Calculated properties

TaPt6Cu (P4/mmm) | r²SCAN | ħω_p 4.44 eV | root-mean-square Fermi velocity 3.77 ×10⁵ m/s | bulk resistivity × electron mean free path 10.5 ×10⁻¹⁶ Ω m² | lowest Drude plasma frequency 3.94 eV | largest principal value of ωp 4.67 eV | best-axis ρλ 9.72 ×10⁻¹⁶ Ω m²
scandium sesquitelluride (Fdd2) | r2SCAN+rVV10 | elastic modulus c44 30.2 GPa | elastic modulus c55 19.8 GPa | elastic modulus c66 36.1 GPa
Mn₆Rh₅Pt (Cmmm) | r²SCAN | Fermi-level DOS projected onto Mn 3d orbitals (per eV per Mn atom) 0.25 | Fermi-level DOS projected onto Rh 4d orbitals (per eV per Rh atom) 0.62 | Fermi-level DOS projected onto Pt 5d orbitals (per eV per Pt atom) 0.25
NaMgHgSb (F-43m) | r²SCAN | electron DOS mass mde 2.8 m₀ | conduction band effective density of states Nc at 300 K 1.2e+20 per cm³ | energy difference between the first and second conduction bands 0.71 eV | mh 0.17 m₀ | valence band DOS mass 1.2 m₀ | effective density of states for holes at T = 300 K 3.5e+19 per cm³
RbNaFe₂Cl₈ (C2/m) | r2SCAN+U+rVV10 | effective mass of conduction electrons along a direction inclined 14° to the reciprocal lattice vector a* 47 m₀
YZrRuIr (P4mm) | r²SCAN | G 61.7 GPa | elastic modulus (E) 164 GPa | Poisson's ratio ν 0.33 | crystal density 10.5 g/cm³ | hydrostatic bulk modulus 158 GPa | universal anisotropy factor AU 0.03
NaPbYF₆ (P4₂nm) | r²SCAN | me* 1.60 m₀
Hf3Zn4Ga2 (C2/m) | r²SCAN | DOS at EF with SOC 0.34 per eV per atom
BaMg₂Ga (Cmcm) | r²SCAN | imaginary part of the dielectric constant due to interband transitions at 0.5 eV 30 | imaginary part of the dielectric constant due to interband transitions at 0.75 eV 24 | imaginary part of the dielectric constant due to interband transitions at 1 eV 25 | imaginary part of the dielectric constant due to interband transitions at 1.25 eV 23 | imaginary part of the dielectric constant due to interband transitions at 1.5 eV 24 | imaginary part of the dielectric constant due to interband transitions at 2 eV 22
sodium bismuth disulfide (R-3m) | r²SCAN | Bader partial charge averaged over Na sites 0.86 e | Bader partial charge averaged over Bi sites 1.38 e | Bader partial charge averaged over S sites -1.12 e
NaLi2RuF6 (R3) | r²SCAN | spontaneous magnetization 0.10 T
ytterbium fluoride selenite (P2₁/c) | r²SCAN | G 48.1 GPa | elastic modulus (E) 118 GPa | Poisson's ratio ν 0.22 | crystal density 6.74 g/cm³ | hydrostatic bulk modulus 66.6 GPa | universal anisotropy factor AU 0.64
SrScPd (P4/nmm) | r²SCAN | imaginary part of the dielectric constant due to interband transitions at 3 eV 6.0 | imaginary part of the dielectric constant due to interband transitions at 5 eV 6.0
V₇Sb₃O₂₄ (P1) | HSE | computed bandgap energy 2.32 eV
TlInSnBr6 (P312) | r2SCAN+rVV10 | computed direct band gap with SOC 2.16 eV
AgNiF₄ (Cmmm) | HSE | computed minimum direct energy gap 1.38 eV
Gd₃InO₆ (R-3) | r²SCAN | G 55.2 GPa | elastic modulus (E) 147 GPa | Poisson's ratio ν 0.33 | crystal density 7.53 g/cm³ | hydrostatic bulk modulus 146 GPa | universal anisotropy factor AU 0.30
Mn2PdI6 (P-31m) | r2SCAN+U+rVV10 | electron DOS mass mde 7.5 m₀ | conduction band effective density of states Nc at 300 K 5.1e+20 per cm³ | energy difference from the first conduction band to the next with the same spin 0.00 eV | mh 4.0 m₀ | valence band DOS mass 6.3 m₀ | effective density of states for holes at T = 300 K 4e+20 per cm³
C₁₈H₈CuF₄N₂O₄ (P-1) | r2SCAN+rVV10 | effective density of states for holes at T = 300 K 3.8e+20 per cm³ | VB1–VB2 splitting in the spin channel of the VBM 0.01 eV | E_VBM − E_VBM(opposite spin) 0.27 eV
CaLaAl (C2/m) | r²SCAN | shortest Al–Al bond length 2.68 Å | shortest La–Al bond length 3.23 Å | shortest Ca–Al bond length 3.29 Å
CaAu₂GeSe₄ (I222) | HSE | computed bandgap energy 1.58 eV
C₁₄H₁₈Cl₄ (P2₁/c) | r2SCAN+rVV10 | electron effective mass me* along the a direction 1.3 m₀
YbGa₂ (P6/mmm) | r²SCAN | bulk modulus B 54 GPa
SrPd₂AsH (Cmcm) | r²SCAN | shortest Pd–H bond length 1.85 Å | shortest Pd–As bond length 2.52 Å | shortest Sr–H bond length 2.81 Å
CaCo₂GeC (Cmcm) | r²SCAN (remark: metallic, and in good metals electrons carry most of the heat) | bulk-to-shear modulus ratio 1.80 | compressional wave velocity 6.36 km s⁻¹ | transverse sound velocity 3.59 km s⁻¹ | average elastic wave velocity vm 4.00 km s⁻¹ | ΘD 499 K | amorphous limit of the lattice thermal conductivity 1.3 W/m-K
ZrV2B4 (Immm) | r²SCAN | reflectivity for light of wavelength 450 nm 47 % | reflectivity for light of wavelength 550 nm 51 % | reflectivity for light of wavelength 633 nm 54 % | reflectivity for light of wavelength 650 nm 54 %
Sc₄PdAg₂Al (R-3m) | r²SCAN | atomic volume 19.3 Å³ per atom
Ti₃ZnGa₂ (P4/mmm) | r²SCAN (remark: metallic, and in good metals electrons carry most of the heat) | bulk-to-shear modulus ratio 1.66 | compressional wave velocity 5.94 km s⁻¹ | transverse sound velocity 3.43 km s⁻¹ | average elastic wave velocity vm 3.81 km s⁻¹ | ΘD 455 K | amorphous limit of the lattice thermal conductivity 1.1 W/m-K
Mg2VN3 (C2/c) | r²SCAN | me* 1.20 m₀
Cr₂Mn₄Ga₃N₃ (C2/c) | r²SCAN | shortest Cr–N bond length 2.02 Å | shortest Mn–N bond length 2.05 Å | shortest Mn–Ga bond length 2.66 Å
MgZn₂F₆ (P4₂/mnm) | r2SCAN with spin–orbit coupling | valence-band spin splitting 0.00 meV | linear-in-k valence-band spin-splitting parameter 0.00 eV Å | spin splitting ΔCB 0.00 meV | spin-splitting parameter α of the conduction band 0.00 eV Å
LaAu₂InAl (P4/nmm) | r²SCAN | imaginary part of the dielectric constant due to interband transitions at 3 eV 10 | imaginary part of the dielectric constant due to interband transitions at 5 eV 7.6